DFT results

formula	symmetry	case	method	remark	result	expt.
Mn₃NPt	R3̄m	under biaxial strain of +2% in the (101̄0) plane	LDA	-	density of states within about 0.4 eV of the Fermi level 1.225 states/eV per atom; largest spin moment on one atom 2.029 μB	-
B2 PdMn	Pm-3m	-	PBE	-	density of states within about 0.4 eV of the Fermi level 0.586 states/eV per atom; largest spin moment on one atom 3.908 μB	PdMn (CuAuI type, P4/mmm): ordered moment 4.4 μB (for Mn, 298 K, neutron diffraction)
Co₅Fe₇Ni₂	P2/m	-2% uniaxial strain parallel to [001]	PBEsol	-	density of states within about 0.4 eV of the Fermi level 0.905 states/eV per atom; spin polarisation near the Fermi level -63.70 %; largest spin moment on one atom 2.677 μB; energy relative to the unstrained cell 1.013 meV/atom; uniaxial stress, positive in tension -1.448 GPa	-
Mo₇N₈W	Cm	-	RPBE	-	density of states within about 0.4 eV of the Fermi level 0.403 states/eV per atom	-
Lu₂Ni₃Si₅	Ibam	ε = +2% along [010], all other strain components zero	r2SCAN	-	density of states within about 0.4 eV of the Fermi level 0.264 states/eV per atom	-
Mo₄SSe	P3m1	-	LDA	-	density of states within about 0.4 eV of the Fermi level 0.834 states/eV per atom	-
Mn2Rh2SbIn3	Pm	on the lattice of Mn2Rh2SbBi3	RPBE	-	density of states within about 0.4 eV of the Fermi level 0.708 states/eV per atom; largest spin moment on one atom 3.856 μB	-
Mo₆SbSe₈	R3̄	-	PBEsol	-	density of states within about 0.4 eV of the Fermi level 0.406 states/eV per atom	-
C₃Ta₂Zr	C2/c	-	revPBE	-	density of states within about 0.4 eV of the Fermi level 0.288 states/eV per atom	-
Co₂NiRuSi₈	R3m	+2.25% biaxial strain parallel to (0001), zero out-of-plane strain	PBE	-	density of states within about 0.4 eV of the Fermi level 0.362 states/eV per atom; mean in-plane stress, positive in tension 7.404 GPa	-
nickel(II) oxide (NiO)	-	two-dimensional structure	PBEsol	-	density of states within about 0.4 eV of the Fermi level 0.947 states/eV per atom; spin polarisation near the Fermi level -47.22 %; largest spin moment on one atom 0.858 μB	-
MoNbSe₈W₂	Pmm2	-2% uniaxial strain parallel to [001]	GFN1-xTB (tight binding)	doubtful: the average over energy may be far from the value at the Fermi level itself, and can even change the other way	density of states within about 0.4 eV of the Fermi level 0.306 states/eV per atom	-
MoN₆Ti₃V₂	Pmm2	-	LDA	-	density of states within about 0.4 eV of the Fermi level 0.584 states/eV per atom	-
PSbScTa	P6̄m2	+2.4% uniaxial strain parallel to [0001]	PBEsol	-	density of states within about 0.4 eV of the Fermi level 0.437 states/eV per atom; energy relative to the unstrained cell 3.688 meV/atom; uniaxial stress, positive in tension 2.326 GPa	-
Co₆Ga₂Mn₃Si	I4/mmm	under biaxial strain of +1% in the (001) plane	PBE	-	density of states within about 0.4 eV of the Fermi level 0.475 states/eV per atom; spin polarisation near the Fermi level 71.63 %; largest spin moment on one atom 2.743 μB	-
SSnTe	P6̄m2	-	LDA	-	density of states within about 0.4 eV of the Fermi level 0.558 states/eV per atom	-
CN₃Ti₄	Pmmm	under 9 GPa pressure	r2SCAN	-	density of states within about 0.4 eV of the Fermi level 0.347 states/eV per atom	-
antiperovskite CMn₃Zn	-	magnetic moments reversed on every other (111) plane	PBE	-	density of states within about 0.4 eV of the Fermi level 0.895 states/eV per atom; largest spin moment on one atom 1.838 μB; energy relative to the ferromagnetic start 34.02 meV per Mn atom	CMn3Zn (cubic, Pm-3m): ordered moment 1.6 μB (for Mn, ferromagnetic cubic phase, between 233 K and 380 K)
WIr3O8	R-3	-	WC	-	density of states within about 0.4 eV of the Fermi level 0.320 states/eV per atom	-
MoReS₈W₂	Pmm2	+1.5% uniaxial strain parallel to [100]	PBE+D3(BJ)	-	density of states within about 0.4 eV of the Fermi level 0.243 states/eV per atom; energy relative to the unstrained cell 2.216 meV/atom; uniaxial stress, positive in tension 2.563 GPa	-
copper(II) selenide (CuSe)	Cmcm	under biaxial strain of +1.6% in the (001) plane	PBEsol	-	density of states within about 0.4 eV of the Fermi level 0.391 states/eV per atom; energy relative to the unstrained cell 5.113 meV/atom	-
AuIn₄Pd₇	P6̄m2	under 8 GPa pressure	PBE	-	density of states within about 0.4 eV of the Fermi level 0.348 states/eV per atom	-
Au₂CuSn₃	Cm	under biaxial strain of -3% in the (010) plane	LDA	-	density of states within about 0.4 eV of the Fermi level 0.359 states/eV per atom	-
MoO₁₂Te₃	Pmm2	fixed W₃MoO₁₂ cell	r2SCAN	-	density of states within about 0.4 eV of the Fermi level 0.117 states/eV per atom	-
BiO₃Ru	P4mm	-	rSCAN	-	density of states within about 0.4 eV of the Fermi level 0.477 states/eV per atom	-
TiMo2ReS8	Imm2	-	optB88-vdW	-	density of states within about 0.4 eV of the Fermi level 0.180 states/eV per atom	-
Ti8C5	R-3m	+1.5% biaxial strain in the (0001) plane	PBEsol	-	density of states within about 0.4 eV of the Fermi level 0.498 states/eV per atom; energy relative to the unstrained cell 6.911 meV/atom; mean in-plane stress, positive in tension 6.061 GPa	-
O₅SnW	Pmm2	under 8 GPa pressure	PBEsol	-	density of states within about 0.4 eV of the Fermi level 0.128 states/eV per atom	-
Ta2Si2CGe3	Cmm2	at 12 GPa	LDA	-	density of states within about 0.4 eV of the Fermi level 0.391 states/eV per atom	-
tungsten disulfide (WS₂)	P2₁/c	-2% uniaxial strain parallel to [001]	AM05	-	density of states within about 0.4 eV of the Fermi level 0.239 states/eV per atom; energy relative to the unstrained cell 3.844 meV/atom; uniaxial stress, positive in tension -4.069 GPa	-
N₂NbZr	P3̄m1	-	r2SCAN	-	density of states within about 0.4 eV of the Fermi level 0.393 states/eV per atom	-
Nb₂SSe₇W₂	Pm	under biaxial strain of +1% in the (001) plane	PBE	-	density of states within about 0.4 eV of the Fermi level 0.441 states/eV per atom	-